Relaxed structures from a DFT study of TaBr5 adsorbed on Si-terminated TaSi2(10-12) precovered with 6.5 I per nm²

They can include metastable forms and reference structures, such as a clean host or a free molecule. Learned potentials proposed many of the starting structures, and made any amorphous part.

A slab (Br5I10Si60Ta28), relaxed in rev-vdW-DF2 with the first 45 atoms held:
103
Lattice="14.3049 0 0 -4.6427 10.6756 0 0 0 30" pbc="T T F"
Si 10.787 1.638 6
Si 6.519 2.264 6.038
Si -0.298 5.197 6
Si 9.74 5.822 6.038
Si 2.923 8.755 6
Si -1.344 9.381 6.038
Si 13.721 0.529 6.488
Si 2.636 4.087 6.488
Si 5.857 7.646 6.488
Ta 8.317 0.564 6.88
Si 4.068 1.101 6.86
Ta 11.538 4.123 6.88
Si 7.289 4.66 6.86
Ta 0.454 7.681 6.88
Si 10.509 8.218 6.86
Ta 0.257 3.004 7.31
Ta 3.478 6.563 7.31
Ta 6.698 10.121 7.31
Ta 1.67 0.107 7.74
Ta 4.891 3.665 7.74
Ta 8.112 7.224 7.74
Si 9.069 3.049 7.759
Si -2.015 6.607 7.759
Si 1.205 10.166 7.759
Si 12.182 1.921 8.132
Si 1.098 5.48 8.132
Si 4.319 9.038 8.132
Si 6.761 2.045 8.581
Si 2.493 2.671 8.62
Si 9.981 5.604 8.581
Si 5.714 6.229 8.62
Si -1.103 9.162 8.581
Si 8.935 9.788 8.62
Si 9.695 0.936 9.069
Si -1.389 4.494 9.069
Si 1.831 8.053 9.069
Si 0.042 1.508 9.442
Si 3.263 5.067 9.442
Si 6.483 8.625 9.442
Ta 4.291 0.971 9.461
Ta 7.512 4.53 9.461
Ta 10.733 8.088 9.461
Ta 10.536 3.411 9.891
Ta -0.548 6.97 9.891
Ta 2.672 10.528 9.891
Ta 11.955 0.527 10.275
Si 5.057 3.469 10.299
Ta 0.858 4.088 10.277
Si 8.264 6.998 10.323
Ta 4.096 7.643 10.298
Si -2.811 10.555 10.318
Si 8.195 2.319 10.682
Si 11.396 5.877 10.692
Si 0.319 9.422 10.684
Si 12.766 3.094 11.142
Si 1.706 6.612 11.146
Si 4.921 10.197 11.135
Si 2.573 2.402 11.174
Si 9.088 9.547 11.224
Si 5.89 6.039 11.297
Si 5.742 1.285 11.68
Si 8.897 4.903 11.721
Si -2.198 8.437 11.759
Ta 0.221 1.411 11.98
Ta 6.704 8.532 11.998
Ta 3.486 4.957 12.087
Si 10.395 1.885 12.207
Si -0.663 5.429 12.192
Si 2.54 9.002 12.162
Ta 3.318 0.199 12.437
Ta 6.527 3.781 12.373
Ta 9.734 7.35 12.409
Ta 7.958 0.837 12.805
Ta 11.149 4.392 12.813
Ta 0.087 7.944 12.811
Si 12.22 0.394 12.892
Si 4.149 2.588 12.925
Si 1.121 3.918 12.933
Si 4.373 7.603 12.946
Si -3.701 9.914 13.093
Si 7.403 6.299 13.297
Si 8.778 3.177 13.526
Si -2.251 6.676 13.512
Si 0.974 10.25 13.52
Si -1.147 2.942 13.728
Si 5.361 10.154 13.746
Si 2.185 6.69 13.769
I 4.887 4.18 14.744
I 9.61 8.693 15.07
I 2.799 0.893 15.235
I 6.881 0.513 15.505
I 10.09 4.039 15.528
I -0.968 7.567 15.526
I 7.033 6.474 15.893
I -0.694 2.537 16.188
I 5.891 10.199 16.234
I 2.658 6.651 16.296
Br 5.602 2.56 18.396
Br 2.27 3.231 18.478
Br 0.271 9.879 18.505
Br -3.091 10.556 18.693
Ta 3.596 1.235 19.053
Br 3.715 1.324 21.441

A slab (Br5I10Si60Ta28), relaxed in rev-vdW-DF2 with the first 45 atoms held:
103
Lattice="14.3049 0 0 -4.6427 10.6756 0 0 0 30" pbc="T T F"
Si 10.787 1.638 6
Si 6.519 2.264 6.038
Si -0.298 5.197 6
Si 9.74 5.822 6.038
Si 2.923 8.755 6
Si -1.344 9.381 6.038
Si 13.721 0.529 6.488
Si 2.636 4.087 6.488
Si 5.857 7.646 6.488
Ta 8.317 0.564 6.88
Si 4.068 1.101 6.86
Ta 11.538 4.123 6.88
Si 7.289 4.66 6.86
Ta 0.454 7.681 6.88
Si 10.509 8.218 6.86
Ta 0.257 3.004 7.31
Ta 3.478 6.563 7.31
Ta 6.698 10.121 7.31
Ta 1.67 0.107 7.74
Ta 4.891 3.665 7.74
Ta 8.112 7.224 7.74
Si 9.069 3.049 7.759
Si -2.015 6.607 7.759
Si 1.205 10.166 7.759
Si 12.182 1.921 8.132
Si 1.098 5.48 8.132
Si 4.319 9.038 8.132
Si 6.761 2.045 8.581
Si 2.493 2.671 8.62
Si 9.981 5.604 8.581
Si 5.714 6.229 8.62
Si -1.103 9.162 8.581
Si 8.935 9.788 8.62
Si 9.695 0.936 9.069
Si -1.389 4.494 9.069
Si 1.831 8.053 9.069
Si 0.042 1.508 9.442
Si 3.263 5.067 9.442
Si 6.483 8.625 9.442
Ta 4.291 0.971 9.461
Ta 7.512 4.53 9.461
Ta 10.733 8.088 9.461
Ta 10.536 3.411 9.891
Ta -0.548 6.97 9.891
Ta 2.672 10.528 9.891
Ta 11.955 0.524 10.274
Si 5.061 3.457 10.312
Ta 0.864 4.088 10.277
Si 8.264 7 10.322
Ta 4.093 7.635 10.282
Si -2.799 10.568 10.326
Si 8.184 2.314 10.692
Si 11.394 5.875 10.691
Si 0.316 9.432 10.691
Si 12.769 3.09 11.14
Si 1.698 6.633 11.136
Si 4.915 10.185 11.138
Si 2.612 2.411 11.195
Si 9.094 9.55 11.232
Si 5.874 6.021 11.32
Si 5.693 1.32 11.742
Si 8.886 4.898 11.741
Si -2.197 8.453 11.768
Ta 0.233 1.421 11.981
Ta 3.472 4.948 11.993
Ta 6.707 8.526 11.992
Si 10.403 1.875 12.199
Si -0.668 5.42 12.184
Si 2.546 8.986 12.162
Ta 6.521 3.769 12.421
Ta 9.737 7.345 12.406
Ta 3.317 0.224 12.47
Ta 7.961 0.805 12.815
Ta 11.155 4.388 12.812
Ta 0.089 7.934 12.801
Si 12.236 0.399 12.892
Si 1.139 3.923 12.916
Si 4.367 7.518 12.932
Si 4.135 2.7 13.085
Si -3.693 9.927 13.109
Si 7.375 6.303 13.315
Si 8.794 3.145 13.525
Si -2.244 6.679 13.506
Si 0.981 10.227 13.526
Si -1.124 2.976 13.734
Si 2.117 6.523 13.737
Si 5.4 10.165 13.738
I 9.606 8.663 15.049
I 5.404 3.595 15.116
I 2.804 0.745 15.279
I 10.06 4.072 15.521
I -0.942 7.557 15.513
I 7 0.224 15.55
I 6.926 6.589 15.85
I -0.575 2.781 16.207
I 2.578 6.168 16.212
I 6.024 10.354 16.218
Br 11.063 6.361 18.401
Br 9.487 10.403 18.484
Br -1.591 9.307 19.085
Ta 10.428 8.428 19.557
Br 8.132 7.507 19.804
Br -3.543 8.547 21.948

A slab (Br5I10Si60Ta28), relaxed in rev-vdW-DF2 with the first 45 atoms held:
103
Lattice="14.3049 0 0 -4.6427 10.6756 0 0 0 30" pbc="T T F"
Si 10.787 1.638 6
Si 6.519 2.264 6.038
Si -0.298 5.197 6
Si 9.74 5.822 6.038
Si 2.923 8.755 6
Si -1.344 9.381 6.038
Si 13.721 0.529 6.488
Si 2.636 4.087 6.488
Si 5.857 7.646 6.488
Ta 8.317 0.564 6.88
Si 4.068 1.101 6.86
Ta 11.538 4.123 6.88
Si 7.289 4.66 6.86
Ta 0.454 7.681 6.88
Si 10.509 8.218 6.86
Ta 0.257 3.004 7.31
Ta 3.478 6.563 7.31
Ta 6.698 10.121 7.31
Ta 1.67 0.107 7.74
Ta 4.891 3.665 7.74
Ta 8.112 7.224 7.74
Si 9.069 3.049 7.759
Si -2.015 6.607 7.759
Si 1.205 10.166 7.759
Si 12.182 1.921 8.132
Si 1.098 5.48 8.132
Si 4.319 9.038 8.132
Si 6.761 2.045 8.581
Si 2.493 2.671 8.62
Si 9.981 5.604 8.581
Si 5.714 6.229 8.62
Si -1.103 9.162 8.581
Si 8.935 9.788 8.62
Si 9.695 0.936 9.069
Si -1.389 4.494 9.069
Si 1.831 8.053 9.069
Si 0.042 1.508 9.442
Si 3.263 5.067 9.442
Si 6.483 8.625 9.442
Ta 4.291 0.971 9.461
Ta 7.512 4.53 9.461
Ta 10.733 8.088 9.461
Ta 10.536 3.411 9.891
Ta -0.548 6.97 9.891
Ta 2.672 10.528 9.891
Ta 11.955 0.528 10.276
Si 5.058 3.468 10.299
Ta 0.858 4.087 10.276
Si 8.263 6.999 10.322
Ta 4.096 7.643 10.296
Si -2.811 10.556 10.318
Si 8.195 2.318 10.685
Si 11.396 5.876 10.691
Si 0.319 9.422 10.682
Si 12.764 3.092 11.142
Si 1.707 6.612 11.143
Si 4.919 10.199 11.139
Si 2.573 2.4 11.171
Si 9.087 9.548 11.226
Si 5.891 6.039 11.297
Si 5.741 1.284 11.683
Si 8.899 4.902 11.721
Si -2.198 8.438 11.759
Ta 0.22 1.411 11.98
Ta 6.704 8.534 11.997
Ta 3.487 4.957 12.087
Si 10.394 1.886 12.208
Si -0.662 5.427 12.189
Si 2.541 9.001 12.161
Ta 3.316 0.196 12.438
Ta 6.527 3.78 12.375
Ta 9.735 7.349 12.406
Ta 7.956 0.836 12.811
Ta 11.152 4.392 12.814
Ta 0.088 7.941 12.806
Si 12.222 0.4 12.896
Si 4.146 2.585 12.927
Si 1.127 3.921 12.93
Si 4.377 7.603 12.943
Si -3.701 9.916 13.095
Si 7.404 6.301 13.294
Si 8.778 3.177 13.53
Si -2.249 6.676 13.508
Si 0.973 10.245 13.518
Si -1.125 2.966 13.732
Si 2.191 6.697 13.764
Si 5.368 10.166 13.75
I 4.892 4.177 14.747
I 9.613 8.687 15.068
I 2.835 0.83 15.233
I 6.859 0.493 15.522
I 10.101 4.05 15.528
I -0.946 7.546 15.524
I 7.014 6.504 15.876
I -0.625 2.622 16.205
I 5.903 10.235 16.24
I 2.685 6.698 16.287
Br 2.875 3.249 18.223
Br 7.186 3.208 18.183
Br 5.03 0.673 19.093
Ta 5.029 3.155 19.349
Br 5.083 5.643 19.392
Br 5.004 3.007 21.763

A slab (Br5I10Si60Ta28), relaxed in rev-vdW-DF2 with the first 45 atoms held:
103
Lattice="14.3049 0 0 -4.6427 10.6756 0 0 0 30" pbc="T T F"
Si 10.787 1.638 6
Si 6.519 2.264 6.038
Si -0.298 5.197 6
Si 9.74 5.822 6.038
Si 2.923 8.755 6
Si -1.344 9.381 6.038
Si 13.721 0.529 6.488
Si 2.636 4.087 6.488
Si 5.857 7.646 6.488
Ta 8.317 0.564 6.88
Si 4.068 1.101 6.86
Ta 11.538 4.123 6.88
Si 7.289 4.66 6.86
Ta 0.454 7.681 6.88
Si 10.509 8.218 6.86
Ta 0.257 3.004 7.31
Ta 3.478 6.563 7.31
Ta 6.698 10.121 7.31
Ta 1.67 0.107 7.74
Ta 4.891 3.665 7.74
Ta 8.112 7.224 7.74
Si 9.069 3.049 7.759
Si -2.015 6.607 7.759
Si 1.205 10.166 7.759
Si 12.182 1.921 8.132
Si 1.098 5.48 8.132
Si 4.319 9.038 8.132
Si 6.761 2.045 8.581
Si 2.493 2.671 8.62
Si 9.981 5.604 8.581
Si 5.714 6.229 8.62
Si -1.103 9.162 8.581
Si 8.935 9.788 8.62
Si 9.695 0.936 9.069
Si -1.389 4.494 9.069
Si 1.831 8.053 9.069
Si 0.042 1.508 9.442
Si 3.263 5.067 9.442
Si 6.483 8.625 9.442
Ta 4.291 0.971 9.461
Ta 7.512 4.53 9.461
Ta 10.733 8.088 9.461
Ta 10.536 3.411 9.891
Ta -0.548 6.97 9.891
Ta 2.672 10.528 9.891
Ta 11.954 0.523 10.274
Si 5.061 3.457 10.311
Ta 0.864 4.088 10.278
Si 8.266 7.001 10.322
Ta 4.093 7.636 10.283
Si -2.799 10.568 10.325
Si 8.184 2.313 10.692
Si 11.394 5.877 10.692
Si 0.316 9.431 10.692
Si 12.771 3.09 11.14
Si 1.697 6.633 11.139
Si 4.914 10.185 11.139
Si 2.612 2.411 11.195
Si 9.094 9.551 11.232
Si 5.873 6.021 11.32
Si 5.694 1.319 11.742
Si 8.889 4.897 11.739
Si -2.196 8.454 11.769
Ta 0.234 1.419 11.979
Ta 3.472 4.949 11.992
Ta 6.707 8.528 11.991
Si 10.402 1.876 12.197
Si -0.667 5.42 12.185
Si 2.546 8.987 12.161
Ta 6.523 3.768 12.418
Ta 9.736 7.347 12.407
Ta 3.317 0.224 12.469
Ta 7.962 0.806 12.815
Ta 11.158 4.387 12.809
Ta 0.088 7.933 12.806
Si 12.234 0.4 12.889
Si 1.137 3.92 12.918
Si 4.366 7.519 12.933
Si 4.137 2.701 13.079
Si -3.695 9.925 13.111
Si 7.376 6.303 13.306
Si 8.795 3.146 13.527
Si -2.247 6.678 13.504
Si 0.981 10.227 13.527
Si -1.131 2.955 13.74
Si 2.116 6.518 13.738
Si 5.398 10.164 13.742
I 5.4 3.594 15.111
I 9.601 8.681 15.062
I 2.817 0.752 15.274
I 10.084 4.071 15.509
I -0.952 7.535 15.529
I 7.002 0.229 15.55
I 6.902 6.595 15.822
I -0.61 2.666 16.205
I 2.58 6.152 16.212
I 6.004 10.36 16.225
Br 7.45 3.242 18.466
Br 10.128 6.659 18.578
Br 10.78 3.353 19.373
Ta 8.834 4.878 19.65
Br 6.875 6.407 19.748
Br 8.94 4.719 22.062

A slab (Br5I10Si60Ta28), relaxed in rev-vdW-DF2 with the first 45 atoms held:
103
Lattice="14.3049 0 0 -4.6427 10.6756 0 0 0 30" pbc="T T F"
Si 10.787 1.638 6
Si 6.519 2.264 6.038
Si -0.298 5.197 6
Si 9.74 5.822 6.038
Si 2.923 8.755 6
Si -1.344 9.381 6.038
Si 13.721 0.529 6.488
Si 2.636 4.087 6.488
Si 5.857 7.646 6.488
Ta 8.317 0.564 6.88
Si 4.068 1.101 6.86
Ta 11.538 4.123 6.88
Si 7.289 4.66 6.86
Ta 0.454 7.681 6.88
Si 10.509 8.218 6.86
Ta 0.257 3.004 7.31
Ta 3.478 6.563 7.31
Ta 6.698 10.121 7.31
Ta 1.67 0.107 7.74
Ta 4.891 3.665 7.74
Ta 8.112 7.224 7.74
Si 9.069 3.049 7.759
Si -2.015 6.607 7.759
Si 1.205 10.166 7.759
Si 12.182 1.921 8.132
Si 1.098 5.48 8.132
Si 4.319 9.038 8.132
Si 6.761 2.045 8.581
Si 2.493 2.671 8.62
Si 9.981 5.604 8.581
Si 5.714 6.229 8.62
Si -1.103 9.162 8.581
Si 8.935 9.788 8.62
Si 9.695 0.936 9.069
Si -1.389 4.494 9.069
Si 1.831 8.053 9.069
Si 0.042 1.508 9.442
Si 3.263 5.067 9.442
Si 6.483 8.625 9.442
Ta 4.291 0.971 9.461
Ta 7.512 4.53 9.461
Ta 10.733 8.088 9.461
Ta 10.536 3.411 9.891
Ta -0.548 6.97 9.891
Ta 2.672 10.528 9.891
Ta 11.954 0.528 10.276
Si 5.058 3.467 10.298
Ta 0.858 4.087 10.276
Si 8.264 6.999 10.321
Ta 4.096 7.644 10.297
Si -2.811 10.556 10.318
Si 8.195 2.318 10.685
Si 11.396 5.876 10.692
Si 0.319 9.423 10.683
Si 12.764 3.093 11.143
Si 1.707 6.612 11.143
Si 4.919 10.199 11.139
Si 2.572 2.4 11.171
Si 9.087 9.548 11.225
Si 5.89 6.039 11.295
Si 5.741 1.283 11.681
Si 8.9 4.902 11.72
Si -2.197 8.438 11.759
Ta 0.22 1.412 11.98
Ta 6.704 8.534 11.996
Ta 3.489 4.957 12.087
Si 10.394 1.887 12.208
Si -0.661 5.426 12.191
Si 2.541 9.002 12.162
Ta 3.316 0.197 12.439
Ta 6.527 3.78 12.371
Ta 9.736 7.349 12.404
Ta 7.955 0.836 12.812
Ta 11.151 4.391 12.816
Ta 0.088 7.941 12.808
Si 12.22 0.4 12.897
Si 4.148 2.585 12.925
Si 1.129 3.921 12.928
Si 4.375 7.601 12.945
Si -3.7 9.916 13.094
Si 7.405 6.299 13.285
Si 8.778 3.177 13.53
Si -2.251 6.676 13.507
Si 0.974 10.247 13.521
Si -1.123 2.97 13.735
Si 5.363 10.159 13.749
Si 2.187 6.688 13.764
I 4.892 4.169 14.746
I 9.612 8.688 15.066
I 2.824 0.83 15.233
I 6.856 0.51 15.528
I 10.09 4.04 15.533
I -0.95 7.545 15.523
I 7.017 6.505 15.858
I -0.612 2.65 16.208
I 5.904 10.228 16.241
I 2.663 6.658 16.29
Br 6.643 3.348 18.256
Br 3.171 3.044 18.37
Br 5.459 6.436 19.328
Ta 4.821 4.132 19.787
Br 3.022 4.923 21.302
Br 5.852 2.906 21.617

A slab (Br5I10Si60Ta28), relaxed in rev-vdW-DF2 with the first 45 atoms held:
103
Lattice="14.3049 0 0 -4.6427 10.6756 0 0 0 30" pbc="T T F"
Si 10.787 1.638 6
Si 6.519 2.264 6.038
Si -0.298 5.197 6
Si 9.74 5.822 6.038
Si 2.923 8.755 6
Si -1.344 9.381 6.038
Si 13.721 0.529 6.488
Si 2.636 4.087 6.488
Si 5.857 7.646 6.488
Ta 8.317 0.564 6.88
Si 4.068 1.101 6.86
Ta 11.538 4.123 6.88
Si 7.289 4.66 6.86
Ta 0.454 7.681 6.88
Si 10.509 8.218 6.86
Ta 0.257 3.004 7.31
Ta 3.478 6.563 7.31
Ta 6.698 10.121 7.31
Ta 1.67 0.107 7.74
Ta 4.891 3.665 7.74
Ta 8.112 7.224 7.74
Si 9.069 3.049 7.759
Si -2.015 6.607 7.759
Si 1.205 10.166 7.759
Si 12.182 1.921 8.132
Si 1.098 5.48 8.132
Si 4.319 9.038 8.132
Si 6.761 2.045 8.581
Si 2.493 2.671 8.62
Si 9.982 5.604 8.581
Si 5.714 6.229 8.62
Si -1.103 9.162 8.581
Si 8.935 9.788 8.62
Si 9.695 0.936 9.069
Si -1.389 4.494 9.069
Si 1.831 8.053 9.069
Si 0.042 1.508 9.442
Si 3.263 5.067 9.442
Si 6.483 8.625 9.442
Ta 4.291 0.971 9.461
Ta 7.512 4.53 9.461
Ta 10.733 8.088 9.461
Ta 10.536 3.411 9.891
Ta -0.548 6.97 9.891
Ta 2.672 10.528 9.891
Ta 11.955 0.524 10.274
Si 5.061 3.458 10.311
Ta 0.864 4.088 10.28
Si 8.265 7 10.323
Ta 4.093 7.636 10.283
Si -2.8 10.567 10.324
Si 8.185 2.315 10.691
Si 11.394 5.875 10.693
Si 0.316 9.431 10.691
Si 12.77 3.092 11.142
Si 1.697 6.632 11.139
Si 4.916 10.185 11.137
Si 2.611 2.412 11.194
Si 9.094 9.55 11.231
Si 5.873 6.021 11.321
Si 5.697 1.319 11.738
Si 8.889 4.898 11.74
Si -2.197 8.452 11.768
Ta 0.234 1.419 11.979
Ta 3.472 4.95 11.996
Ta 6.707 8.527 11.992
Si 10.403 1.876 12.201
Si -0.667 5.421 12.187
Si 2.546 8.987 12.16
Ta 6.524 3.77 12.418
Ta 9.734 7.348 12.41
Ta 3.322 0.222 12.461
Ta 7.963 0.809 12.812
Ta 11.155 4.388 12.814
Ta 0.087 7.935 12.804
Si 12.234 0.395 12.888
Si 1.134 3.918 12.923
Si 4.365 7.521 12.934
Si 4.138 2.697 13.075
Si -3.694 9.925 13.109
Si 7.376 6.303 13.312
Si 8.795 3.149 13.53
Si -2.248 6.679 13.505
Si 0.983 10.228 13.524
Si -1.144 2.94 13.739
Si 2.112 6.523 13.737
Si 5.392 10.158 13.737
I 5.388 3.608 15.104
I 9.602 8.682 15.064
I 2.808 0.766 15.269
I 7.004 0.25 15.531
I 10.064 4.089 15.528
I -0.97 7.553 15.522
I 6.903 6.591 15.841
I -0.626 2.61 16.197
I 2.568 6.17 16.215
I 5.991 10.339 16.219
Br 0.332 9.476 18.52
Br 2.446 2.852 18.595
Br 5.767 2.107 18.742
Br -3.015 10.194 18.719
Ta 3.689 0.813 19.194
Br 3.701 0.775 21.585

A slab (I10Si60Ta27), relaxed in rev-vdW-DF2 with the first 45 atoms held:
97
Lattice="14.3049 0 0 -4.6427 10.6756 0 0 0 30" pbc="T T F"
Si 10.787 1.638 6
Si 6.519 2.264 6.038
Si -0.298 5.197 6
Si 9.74 5.822 6.038
Si 2.923 8.755 6
Si -1.344 9.381 6.038
Si 13.721 0.529 6.488
Si 2.636 4.087 6.488
Si 5.857 7.646 6.488
Ta 8.317 0.564 6.88
Si 4.068 1.101 6.86
Ta 11.538 4.123 6.88
Si 7.289 4.66 6.86
Ta 0.454 7.681 6.88
Si 10.509 8.218 6.86
Ta 0.257 3.004 7.31
Ta 3.478 6.563 7.31
Ta 6.698 10.121 7.31
Ta 1.67 0.107 7.74
Ta 4.891 3.665 7.74
Ta 8.112 7.224 7.74
Si 9.069 3.049 7.759
Si -2.015 6.607 7.759
Si 1.205 10.166 7.759
Si 12.182 1.921 8.132
Si 1.098 5.48 8.132
Si 4.319 9.038 8.132
Si 6.761 2.045 8.581
Si 2.493 2.671 8.62
Si 9.981 5.604 8.581
Si 5.714 6.229 8.62
Si -1.103 9.162 8.581
Si 8.935 9.788 8.62
Si 9.695 0.936 9.069
Si -1.389 4.494 9.069
Si 1.831 8.053 9.069
Si 0.042 1.508 9.442
Si 3.263 5.067 9.442
Si 6.483 8.625 9.442
Ta 4.291 0.971 9.461
Ta 7.512 4.53 9.461
Ta 10.733 8.088 9.461
Ta 10.536 3.411 9.891
Ta -0.548 6.97 9.891
Ta 2.672 10.528 9.891
Ta 11.954 0.528 10.275
Si 5.057 3.467 10.298
Ta 0.858 4.087 10.275
Si 8.263 6.998 10.322
Ta 4.095 7.644 10.298
Si -2.811 10.556 10.318
Si 8.196 2.317 10.683
Si 11.396 5.877 10.691
Si 0.319 9.423 10.685
Si 12.765 3.093 11.142
Si 1.707 6.613 11.144
Si 4.919 10.199 11.138
Si 2.572 2.4 11.17
Si 9.085 9.547 11.224
Si 5.892 6.039 11.293
Si 5.74 1.284 11.682
Si 8.9 4.903 11.719
Si -2.196 8.438 11.759
Ta 0.22 1.412 11.98
Ta 6.702 8.532 11.998
Ta 3.487 4.957 12.084
Si 10.395 1.886 12.206
Si -0.662 5.428 12.19
Si 2.541 9.003 12.165
Ta 3.314 0.2 12.44
Ta 6.529 3.781 12.37
Ta 9.735 7.35 12.406
Ta 7.955 0.838 12.811
Ta 11.151 4.391 12.814
Ta 0.088 7.942 12.811
Si 12.221 0.399 12.895
Si 4.147 2.589 12.924
Si 1.127 3.921 12.927
Si 4.368 7.598 12.947
Si -3.702 9.914 13.091
Si 7.404 6.298 13.292
Si 8.78 3.178 13.526
Si -2.252 6.675 13.507
Si 0.972 10.25 13.521
Si -1.126 2.966 13.733
Si 5.363 10.16 13.745
Si 2.178 6.67 13.767
I 4.903 4.181 14.737
I 9.608 8.69 15.065
I 2.821 0.868 15.231
I 6.866 0.509 15.531
I 10.101 4.03 15.527
I -0.958 7.554 15.524
I 7.032 6.484 15.89
I -0.63 2.628 16.201
I 5.91 10.22 16.231
I 2.627 6.57 16.297
